* clean tungsten (110) surface, reaction Hf(NO3)4 → HfN4O12* (with its ring open) at a full inhibitor layer of aniline (bound by aniline → C6H6N* + ½ H2; 2.7 per nm²), 1.48 nm² slab cell, gas phase at 10 Pa: transition-state theory on optB88-vdW//r²SCAN+rVV10 (remark: not checked against measurements; from a constrained structure, not a true saddle; the adsorbed precursor is ionized, so this holds only at about one per cell; the inhibitors move aside, over an unknown barrier; with estimated vibrations) log10 of the net turnover frequency in s⁻¹ at 150 °C, neglecting competing reactions 4.1, log10 of the net turnover frequency in s⁻¹ at 250 °C, neglecting competing reactions 4.0, log10 of the net turnover frequency in s⁻¹ at 350 °C, neglecting competing reactions 4.0
* amorphous WO3 with 4.1 OH per nm² (a model of tungsten's native oxide), carrying the product of O-H* + MoCp2H2 → O-MoH2(C5H5)* + CpH, reaction MoH2(C5H5)* + H2 → MoH3(C5H5)* + H* (with that H on an atom that held the fragment), 1.46 nm² cell, gas at 10 Pa: transition-state theory on rev-vdW-DF2//r²SCAN+rVV10 (remark: not checked against measurements; a higher saddle may lie on the way; an unconfirmed saddle; its electronic state is in doubt; one patch of a glass that a learned potential made; the product can fall back, so it assumes a further step that takes 1 s) log10 of the net turnover frequency in s⁻¹ at 150 °C, neglecting competing reactions -10.4, log10 of the net turnover frequency in s⁻¹ at 250 °C, neglecting competing reactions -10.4, log10 of the net turnover frequency in s⁻¹ at 350 °C, neglecting competing reactions -10.4, log10 of the net turnover frequency in s⁻¹ at 450 °C, neglecting competing reactions -10.4
* clean TiN(100) surface, reaction Mo(cht)(CO)3 → Mo(cht)(CO)2* + CO* (Mo(cht)(CO)3 = tricarbonyl(cycloheptatriene)molybdenum) at a full inhibitor layer of trimethoxy(propyl)silane (bound by Si(nPr)(OMe)3 → SiC5H13O2* + CH3O*; 1.7 per nm²), 1.78 nm² slab cell, gas phase at 10 Pa: transition-state theory on optB88-vdW//r²SCAN+rVV10 (remark: not checked against measurements; the product can fall back, so it assumes a further step that takes 1 s; the top may be a constrained point on the way into the layer; with estimated vibrations) log10 of the net turnover frequency in s⁻¹ at 150 °C, neglecting competing reactions -14.8, log10 of the net turnover frequency in s⁻¹ at 250 °C, neglecting competing reactions -14.9, log10 of the net turnover frequency in s⁻¹ at 350 °C, neglecting competing reactions -15.0
* OH-terminated a-HfO₂ (6.7 groups/nm²) with WCl₅ dissociatively chemisorbed as WCl₄* + Cl*, reaction WCl4* + H2 → WHCl3* + HCl, 1.19 nm² slab cell, gas phase at 10 Pa: transition-state theory on optB88-vdW//r²SCAN+rVV10 (remark: not checked against measurements; one patch of a glass that a learned potential made) log10 of the net turnover frequency in s⁻¹ at 150 °C, neglecting competing reactions -12.1, log10 of the net turnover frequency in s⁻¹ at 250 °C, neglecting competing reactions -9.2, log10 of the net turnover frequency in s⁻¹ at 350 °C, neglecting competing reactions -7.3, log10 of the net turnover frequency in s⁻¹ at 450 °C, neglecting competing reactions -5.9
* amorphous MoO₃ with 4.1 OH/nm² (model of the native oxide on Mo), reaction Mo(PhEt)2 → Mo(PhEt)* + PhEt (Mo(PhEt)2 = bis(ethylbenzene)molybdenum), 1.46 nm² slab cell, gas phase at 10 Pa: transition-state theory on optB88-vdW//r²SCAN+rVV10 (remark: r2SCAN+rVV10 missed its lab check on sticking probabilities; a lower path may exist; an upper limit; from a constrained structure, not a true saddle; one patch of a glass that a learned potential made; the final products' energy is unknown; the product isn't quite the equation's; with estimated vibrations) log10 of the net turnover frequency in s⁻¹ at 150 °C, neglecting competing reactions 2.9, log10 of the net turnover frequency in s⁻¹ at 250 °C, neglecting competing reactions 4.0, log10 of the net turnover frequency in s⁻¹ at 350 °C, neglecting competing reactions 4.1, log10 of the net turnover frequency in s⁻¹ at 450 °C, neglecting competing reactions 4.0
* clean copper (111) surface, reaction [C4H10O3P]* + Ru(tmm)(CO)3 → [C4H10O3P]Ru(tmm)(CO)2* + CO (Ru(tmm)(CO)3 = tricarbonyl(trimethylenemethane)ruthenium) at a full inhibitor layer of butylphosphonic acid (bound by BuPO3H2 → PC4H10O3* + ½ H2; 5.4 per nm²), 1.48 nm² slab cell, gas phase at 10 Pa: transition-state theory on r²SCAN+rVV10 (remark: not checked against measurements; from a constrained structure, not a true saddle; the final products' energy is unknown; with estimated vibrations) log10 of the net turnover frequency in s⁻¹ at 150 °C, neglecting competing reactions -65.5, log10 of the net turnover frequency in s⁻¹ at 250 °C, neglecting competing reactions -53.2, log10 of the net turnover frequency in s⁻¹ at 350 °C, neglecting competing reactions -44.8
* amorphous SiO₂ film surface with an areal OH density of 4.1/nm², reaction O-H* + RuCpEt(CO)2 → O-RuEt(CO)2* + CpH (RuCpEt(CO)2 = dicarbonyl(cyclopentadienyl)(ethyl)ruthenium) at a full inhibitor layer of bis(dimethylamino)dimethylsilane (bound by SiMe2(NMe2)2 + H* → SiC4H12N* + C2H7N; 2.1 per nm²), less one molecule per cell,, 1.45 nm² slab cell, gas phase at 10 Pa: transition-state theory on optB88-vdW//r²SCAN+rVV10 (remark: not checked against measurements; one patch of a glass that a learned potential made; the reference layer relaxed to a lower form; the slab has a lower form; with estimated vibrations) log10 of the net turnover frequency in s⁻¹ at 150 °C, neglecting competing reactions -13.7, log10 of the net turnover frequency in s⁻¹ at 250 °C, neglecting competing reactions -11.4, log10 of the net turnover frequency in s⁻¹ at 350 °C, neglecting competing reactions -9.9
* amorphous Si₃N₄ with 4.3×10¹⁴ cm⁻² NH₂ and 4.3×10¹⁴ cm⁻² NH, reaction [C6H5O]* + HfCl4 → Cl* + [C6H5O]HfCl3 at a full inhibitor layer of phenol (bound by phenol → C6H5O* + H*; 1.7 per nm²), less one molecule per cell,, 1.16 nm² slab cell, gas phase at 10 Pa: transition-state theory on rev-vdW-DF2//r²SCAN+rVV10 (remark: not checked against measurements; an unconfirmed saddle; its edge-sharing tetrahedra may be unusually reactive; one patch of a glass that a learned potential made; the slab has a lower form; with estimated vibrations) log10 of the net turnover frequency in s⁻¹ at 150 °C, neglecting competing reactions -13.3, log10 of the net turnover frequency in s⁻¹ at 250 °C, neglecting competing reactions -8.2, log10 of the net turnover frequency in s⁻¹ at 350 °C, neglecting competing reactions -5.4
* a-Si₂N₂O with NH₂, OH and NH surface densities of 1.7, 3.4 and 3.4 nm⁻², reaction N-H* + Ru(EtCp)2 → N-Ru(EtCp)* + EtCpH (Ru(EtCp)2 = bis(ethylcyclopentadienyl)ruthenium) at a full inhibitor layer of (dimethylamino)trimethylsilane (bound by SiMe3(NMe2) + H* → SiC3H9* + C2H7N; 2.5 per nm²), 1.18 nm² slab cell, gas phase at 10 Pa: transition-state theory on r²SCAN+rVV10 (remark: not checked against measurements; a higher saddle may lie on the way; from a constrained structure, not a true saddle; its edge-sharing tetrahedra may be unusually reactive; one patch of a glass that a learned potential made; the slab has a lower form; with estimated vibrations) log10 of the net turnover frequency in s⁻¹ at 150 °C, neglecting competing reactions -34.7, log10 of the net turnover frequency in s⁻¹ at 250 °C, neglecting competing reactions -28.3, log10 of the net turnover frequency in s⁻¹ at 350 °C, neglecting competing reactions -24.0
* clean ruthenium (0001) surface, reaction [C3H3N2]* + HfCl4 → Cl* + [C3H3N2]HfCl3* at a full inhibitor layer of imidazole (bound by imidazole → C3H3N2* + ½ H2; 4.4 per nm²), 1.57 nm² slab cell, gas phase at 10 Pa: transition-state theory on r²SCAN+rVV10 (remark: not checked against measurements; from a constrained structure, not a true saddle; the product can fall back, so it assumes a further step that takes 1 s; the top may be a constrained point on the way into the layer; with estimated vibrations) log10 of the net turnover frequency in s⁻¹ at 150 °C, neglecting competing reactions -4.3, log10 of the net turnover frequency in s⁻¹ at 250 °C, neglecting competing reactions -1.5, log10 of the net turnover frequency in s⁻¹ at 350 °C, neglecting competing reactions -1.9
* wurtzite CoO(0001) with 5.7 bridging OH per nm² (a model of cobalt's native oxide), reaction [C6H5N]H* + MoO2Cl2 → [C6H5N]MoOCl2(OH)* at a full inhibitor layer of aniline (bound by aniline + OH* → C6H6N* + H2O; 3.6 per nm²), 1.40 nm² cell, gas at 10 Pa: transition-state theory on rev-vdW-DF2//r²SCAN+rVV10 (remark: not checked against measurements; an unconfirmed saddle; its electronic state is in doubt; other bonds change too; the product can fall back, so it assumes a further step that takes 1 s; this method nearly closes the oxide's gap; with estimated vibrations) log10 of the net turnover frequency in s⁻¹ at 250 °C, neglecting competing reactions -9.5, log10 of the net turnover frequency in s⁻¹ at 400 °C, neglecting competing reactions -6.6, log10 of the net turnover frequency in s⁻¹ at 550 °C, neglecting competing reactions -7.5
* clean TiC(100) surface, reaction Hf(NEtMe)4 → C12H31HfN4* + H* (by C-H scission; Hf(NEtMe)4 = tetrakis(ethylmethylamido)hafnium), 1.21 nm² slab cell, gas phase at 10 Pa: transition-state theory on rev-vdW-DF2//r²SCAN+rVV10 (remark: this method missed its lab check on sticking probabilities; crowded by its periodic images; the product can fall back, so it assumes a further step that takes 1 s) log10 of the net turnover frequency in s⁻¹ at 150 °C, neglecting competing reactions -1.7, log10 of the net turnover frequency in s⁻¹ at 250 °C, neglecting competing reactions -2.4, log10 of the net turnover frequency in s⁻¹ at 350 °C, neglecting competing reactions -5.0, log10 of the net turnover frequency in s⁻¹ at 450 °C, neglecting competing reactions -6.9
* rutile SnO₂(110) bearing 4.7 on-top (terminal) OH and 4.7 bridging OH per square nanometre, reaction O-H* + Hf(NMe2)4 → O-Hf(NMe2)3* + HNMe2 (Hf(NMe2)4 = tetrakis(dimethylamido)hafnium) at a full inhibitor layer of (dimethylamino)trimethylsilane (bound by SiMe3(NMe2) + H* → SiC3H9* + C2H7N; 2.3 per nm²), 1.29 nm² slab cell, gas phase at 10 Pa: transition-state theory on optB88-vdW//r²SCAN+rVV10 (remark: not checked against measurements; a product has no bond to the surface, and might desorb; a surface atom is drawn up, over an unknown barrier; from a constrained structure, not a true saddle; may be too low, as electrons probably enter the slab's coarsely sampled conduction band; sensitive to the slab's thickness; with estimated vibrations) log10 of the net turnover frequency in s⁻¹ at 250 °C, neglecting competing reactions -21.4, log10 of the net turnover frequency in s⁻¹ at 350 °C, neglecting competing reactions -18.8
* hydroxylated (0001) surface of hexagonal La₂O₃ with 10.0 OH groups per nm², reaction O-H* + HfCl4 → O-HfCl3* + HCl at a full inhibitor layer of butanethiol (bound by BuSH + OH* → C4H9S* + H2O; 5.8 per nm²), less one molecule per cell,, 1.20 nm² slab cell, gas phase at 10 Pa: transition-state theory on r²SCAN+rVV10 (remark: not checked against measurements; from a constrained structure, not a true saddle; the separated products may be too high; the slab has a lower form; the surface has many forms, and lower ones may exist; the true top may be higher; with estimated vibrations) log10 of the net turnover frequency in s⁻¹ at 150 °C, neglecting competing reactions -0.4, log10 of the net turnover frequency in s⁻¹ at 250 °C, neglecting competing reactions -0.4, log10 of the net turnover frequency in s⁻¹ at 350 °C, neglecting competing reactions -0.4
* clean molybdenum (110) surface, reaction Ta(NtBu)(NMe2)3 → C10H26N4Ta* + H* (by C-H scission; Ta(NtBu)(NMe2)3 = (tert-butylimido)tris(dimethylamido)tantalum) at a full inhibitor layer of (dimethylamino)trimethylsilane (bound by SiMe3(NMe2) → SiC5H14N* + ½ H2; 2.0 per nm²), 1.54 nm² slab cell, gas phase at 10 Pa: transition-state theory on rev-vdW-DF2//r²SCAN+rVV10 (remark: not checked against measurements; a product has no bond to the surface, and might desorb; assumes that the H is carried off; with estimated vibrations) log10 of the net turnover frequency in s⁻¹ at 150 °C, neglecting competing reactions -14.7, log10 of the net turnover frequency in s⁻¹ at 250 °C, neglecting competing reactions -13.1, log10 of the net turnover frequency in s⁻¹ at 350 °C, neglecting competing reactions -11.9
* clean NiAl(110) surface, reaction [C6H6N]* + Ru(EtCp)2 → EtCp* + [C6H6N]Ru(EtCp) (Ru(EtCp)2 = bis(ethylcyclopentadienyl)ruthenium) at a full inhibitor layer of aniline (bound by aniline → C6H6N* + ½ H2; 4.3 per nm²), less one molecule per cell,, 0.92 nm² slab cell, gas phase at 10 Pa: transition-state theory on optB88-vdW//r²SCAN+rVV10 (remark: not checked against measurements; a higher saddle may lie on the way; a lower path may exist; crowded by its periodic images; from a constrained structure, not a true saddle; with estimated vibrations) log10 of the net turnover frequency in s⁻¹ at 150 °C, neglecting competing reactions -36.6, log10 of the net turnover frequency in s⁻¹ at 250 °C, neglecting competing reactions -29.7, log10 of the net turnover frequency in s⁻¹ at 350 °C, neglecting competing reactions -25.0
* disordered RuO2 layer on Ru(0001), with 3.8 OH per nm² (a model of ruthenium's native oxide), carrying the product of O-H* + MoO2Br2 → O-MoO2Br* + HBr, reaction MoO2Br* + H2 → MoHO2* + HBr, 1.57 nm² slab cell, gas phase at 10 Pa: transition-state theory on optB88-vdW//r²SCAN+rVV10 (remark: not checked against measurements; its electronic state is in doubt; one patch of a glass that a learned potential made) log10 of the net turnover frequency in s⁻¹ at 150 °C, neglecting competing reactions -13.6, log10 of the net turnover frequency in s⁻¹ at 250 °C, neglecting competing reactions -10.6, log10 of the net turnover frequency in s⁻¹ at 350 °C, neglecting competing reactions -8.5, log10 of the net turnover frequency in s⁻¹ at 450 °C, neglecting competing reactions -7.0
* Si(100)-(2×1) surface with one NH₂ and one H per dimer and all NH₂ groups aligned on one side of the row, reaction N-H* + Ru(dmbd)(CO)3 → N-Ru(CO)3(dmbd·H)* (Ru(dmbd)(CO)3 = tricarbonyl(2,3-dimethylbutadiene)ruthenium), 1.18 nm² slab cell, gas phase at 10 Pa: transition-state theory on r²SCAN+rVV10 (remark: this method missed its lab check on sticking probabilities; a lower path may exist; the product can fall back, so it assumes a further step that takes 1 s; with estimated vibrations) log10 of the net turnover frequency in s⁻¹ at 150 °C, neglecting competing reactions -21.4, log10 of the net turnover frequency in s⁻¹ at 250 °C, neglecting competing reactions -20.1, log10 of the net turnover frequency in s⁻¹ at 350 °C, neglecting competing reactions -19.2, log10 of the net turnover frequency in s⁻¹ at 450 °C, neglecting competing reactions -18.6
* bare Rh(111), reaction Ru(tmm)(CO)3 → C7H5O3Ru* + H* (by C-H scission; Ru(tmm)(CO)3 = tricarbonyl(trimethylenemethane)ruthenium), 0.99 nm² cell, gas at 10 Pa: transition-state theory on optB88-vdW//r²SCAN+rVV10 (remark: r2SCAN+rVV10 missed its lab check on sticking probabilities; its electronic state is in doubt; other bonds change too; r2SCAN+rVV10's magnetism here may be an artefact) log10 of the net turnover frequency in s⁻¹ at 150 °C, neglecting competing reactions 4.2, log10 of the net turnover frequency in s⁻¹ at 250 °C, neglecting competing reactions 4.2, log10 of the net turnover frequency in s⁻¹ at 350 °C, neglecting competing reactions 4.1, log10 of the net turnover frequency in s⁻¹ at 450 °C, neglecting competing reactions 4.1
* amorphous Al₂O₃ film surface with an areal OH density of 7.2/nm², reaction O-[C6H12BO2]* + MoCl5 → O-MoCl4* + [C6H12BO2]Cl at a full inhibitor layer of pinacolborane (bound by HBpin + H* → BC6H12O2* + H2; 2.7 per nm²), less one molecule per cell,, 1.11 nm² slab cell, gas phase at 10 Pa: transition-state theory on HSE06-D3(BJ)//r²SCAN+rVV10 (remark: not checked against measurements; an unconfirmed saddle; one patch of a glass that a learned potential made; the slab has a lower form; with estimated vibrations) log10 of the net turnover frequency in s⁻¹ at 250 °C, neglecting competing reactions 2.5, log10 of the net turnover frequency in s⁻¹ at 400 °C, neglecting competing reactions 1.7, log10 of the net turnover frequency in s⁻¹ at 550 °C, neglecting competing reactions 1.2
* 2×1 reconstruction of the Si₀.₅Ge₀.₅ (100) surface terminated with one hydrogen per dimerized atom, reaction Ge-H* + SiCl4 → Ge-Cl* + SiHCl3, 1.22 nm² slab cell, gas phase at 10 Pa: transition-state theory on optB88-vdW//r²SCAN+rVV10 (remark: r2SCAN+rVV10 missed its lab check on sticking probabilities; one random arrangement of the alloy) log10 of the net turnover frequency in s⁻¹ at 150 °C, neglecting competing reactions -11.6, log10 of the net turnover frequency in s⁻¹ at 250 °C, neglecting competing reactions -9.3, log10 of the net turnover frequency in s⁻¹ at 350 °C, neglecting competing reactions -7.7, log10 of the net turnover frequency in s⁻¹ at 450 °C, neglecting competing reactions -6.5